Calculated properties

Task: estimate the r²SCAN+rVV10 result for Y₃MgIn₂ [P3̄m1, #164].
Answer: formation energy per atom -0.52 eV per atom

Q: What does r²SCAN give for Ca₁₁Zn(O₂)₆F₁₂ [P1, #1]?
A: The bulk modulus is 92 GPa.

Q: What does HSE06 give for In₂AlP₃ [I4̄m2, #119]?
A: The HSE06 hole complexity factor is 1.2, the smallest principal hole effective mass (HSE06) is 0.46 mₑ, the maximum effective mass of holes over all directions with the HSE06 hybrid functional is 0.59 mₑ, the minimum vertical separation between the two highest valence bands near the VBM (HSE06) is 0.05 eV, the assured valence-band Fermi surface complexity factor Nv*K* from HSE06 is 1.2 and the assured hole DOS mass mdh calculated with the HSE06 hybrid functional is 0.55 mₑ.

Task: estimate the r²SCAN result for Ca₂NiN₂ [I4/mmm, #139].
Answer: elongation ratio of the Wulff shape 1.17, flatness of the Wulff construction 1, percentage area of the main crystallographic form in the equilibrium habit 68 %, area-weighted mean surface energy from the Wulff construction 0.79 J/m², formation energy E_f of 5 nm NPs -0.742 eV per atom and particle sphericity from the Wulff construction 0.81